According to transition-state theory on r2SCAN+rVV10, the reaction O-SiMe3* + H2O → O-H* + SiMe3(OH) (inhibitor's displacement; following O-H* + SiMe3(NMe2) → O-SiMe3* + HNMe2; the grafted Si is bonded to one O of the surface) on α-cristobalite SiO2(101) with 4.9 single silanols per nm² (1.63 nm² cell) (remark: not checked against measurements) has a decadic logarithm of the rate per available site in 1/s, from the gas phase over the barrier, at 1 Torr and 100 °C of -12.8, a decadic logarithm of the rate per available site in 1/s, from the gas phase over the barrier, at 1 Torr and 200 °C of -9.9, a decadic logarithm of the rate per available site in 1/s, from the gas phase over the barrier, at 1 Torr and 300 °C of -7.9, a decadic logarithm of the rate per available site in 1/s, from the gas phase over the barrier, at 1 Torr and 400 °C of -6.6, a log₁₀ of the first-order rate constant for reaction from the adsorbed state, in s⁻¹, at 100 °C of -10.3 and a log₁₀ of the first-order rate constant for reaction from the adsorbed state, in s⁻¹, at 200 °C of -5.6. According to r2SCAN + SOC + Boltzmann transport with a constant mean free path, B2 CdSc in Pm-3m (r2SCAN structure) (remark: the same calculation in r2SCAN missed its lab check) has a Hall carrier density at 295 K from the absolute value of the average Hall coefficient of 4.62 ×10²² cm⁻³ and a carrier Hall mobility normalised to a mean free path of 1 nm at 295 K of 1.14 cm²/Vs. At the RPBE level, a substitutional W impurity at the Ni site (W_Ni) in Al3Ni2 in P-3m1 (remark: not checked against measurements) shows a formation energy relative to the most stable W site in the extreme Ni-rich limit, where a native defect has zero formation energy of 1.65 eV, a formation energy relative to the most stable W site in the extreme Al-rich limit, where a native defect has zero formation energy of 0.76 eV and a formation energy above that of the most favorable W site, for chemical potentials at the middle of their allowed range of 1.20 eV. According to a mean-field microkinetic model on r2SCAN+rVV10//rev-vdW-DF2 (worse than guessing on published processes), thermal ALD of Mo on Mo(110) using CpMo(CO)2(η3-C3H5) followed by H2O (doses: 10 Pa for 2 s then 100 Pa for 10 s, with 5 s purges) (remark: this model missed its lab check; the precursor already loosens a ligand as it lands; the model has no sink for the precursor's carbon, so any that stays limits growth; saturation is unsure, as dense layers rebuild the surface; no growth of Mo, with solid MoC favoured; that may be false, as this functional puts deposition too far uphill) has a net areal density of Mo atoms added per cycle at 400 °C of 0.063 atoms/nm².